DFT results

formula & symmetry & theory & remark & computed DD-RSH-CAM minimum direct gap minus fundamental gap [eV] \\
\hline
Sn$_{2}$Zn$_{2}$SbP$_{3}$ & C2, No. 5 & DD-RSH-CAM with spin-orbit coupling & - & 0.00 \\
LaAlSi2S6 & R3 & DD-RSH-CAM with spin-orbit coupling & - & 0.00 \\
MgZnO2 & P4/mmm & DD-RSH-CAM with spin-orbit coupling & - & 0.91 \\
Li3Al3SbAsTe2Br2 & Pmm2 & DD-RSH-CAM with spin-orbit coupling & - & 0.00 \\
BiScO$_{3}$ (bismuth scandate) & R3c, No. 161 & DD-RSH-CAM with spin-orbit coupling & - & 0.04 \\
Lu$_{2}$BaSe$_{4}$ & Pnma, No. 62 & DD-RSH-CAM with spin-orbit coupling & - & 0.00 \\
Li4Al2SbTe2I3 & P-4m2 & DD-RSH-CAM with spin-orbit coupling & - & 0.00 \\
LiPtRhO4 & P21/m & DD-RSH-CAM with spin-orbit coupling & - & 0.00 \\
SrLiAs & Pnma, No. 62 & DD-RSH-CAM with spin-orbit coupling & - & 0.00 \\
B$_{2}$TeF$_{6}$ & C2, No. 5 & DD-RSH-CAM with spin-orbit coupling & - & 0.00 \\
ε-bismuth(III) oxide & - & DD-RSH-CAM with spin-orbit coupling & - & 0.00 \\
Mg$_{6}$Bi$_{2}$O$_{9}$ & P$\bar{3}$, No. 147 & DD-RSH-CAM with spin-orbit coupling & - & 0.61 \\
Zn$_{2}$TlLiO$_{4}$ & Pmn2$_{1}$, No. 31 & DD-RSH-CAM with spin-orbit coupling & - & 0.00 \\
ScInAl2O6 & P21/m & DD-RSH-CAM with spin-orbit coupling & - & 0.00 \\
K8Tl3Ta2O6F9 & I4mm & DD-RSH-CAM with spin-orbit coupling & - & 0.74 \\
CuBe2GaTe4 & I-4 & DD-RSH-CAM with spin-orbit coupling & - & 0.25 \\
TiGe$_{2}$O$_{6}$ & C2/c, No. 15 & DD-RSH-CAM with spin-orbit coupling & - & 0.08 \\
PbSnF$_{4}$ (lead tin fluoride) & P4/mmm, No. 123 & DD-RSH-CAM with spin-orbit coupling & - & 0.08 \\
WCa$_{2}$TeO$_{8}$ & P2/c, No. 13 & DD-RSH-CAM with spin-orbit coupling & - & 0.18 \\
Na$_{6}$SeS$_{5}$ & P31m, No. 157 & DD-RSH-CAM with spin-orbit coupling & - & 1.01 \\
Cd$_{2}$GeSiP$_{4}$ & I$\bar{4}$, No. 82 & DD-RSH-CAM with spin-orbit coupling & - & 0.00 \\
Ga$_{2}$Cu$_{2}$Li$_{4}$Cs$_{4}$Se$_{5}$S$_{3}$ & C2, No. 5 & DD-RSH-CAM with spin-orbit coupling & - & 0.00 \\
HgZn2Si3As6 & Fdd2 & DD-RSH-CAM with spin-orbit coupling & - & 0.00 \\
GaTlO$_{2}$ & R32, No. 155 & DD-RSH-CAM with spin-orbit coupling & - & 0.21 \\
Cd$_{2}$Ca$_{3}$As$_{2}$Se$_{2}$ & R$\bar{3}$m, No. 166 & DD-RSH-CAM with spin-orbit coupling & - & 0.00 \\
CdGeN$_{2}$ (cadmium germanium nitride) & Pna2$_{1}$, No. 33 & DD-RSH-CAM with spin-orbit coupling & - & 0.00 \\
Be$_{2}$Li$_{6}$O$_{5}$ & P$\bar{1}$, No. 2 & DD-RSH-CAM & - & 0.07 \\
Zn$_{6}$HgO$_{7}$ & P6$_{3}$, No. 173 & DD-RSH-CAM with spin-orbit coupling & - & 0.00 \\
In8Ga3N11 & Cmc21 & DD-RSH-CAM with spin-orbit coupling & - & 0.00 \\
NdLiSe$_{2}$ & R$\bar{3}$m, No. 166 & DD-RSH-CAM & 4f levels left out & 1.10 \\
La2MgSiO6 & R-3 & DD-RSH-CAM with spin-orbit coupling & - & 0.15 \\
LiAlO2 & Fd-3m & DD-RSH-CAM & - & 0.02 \\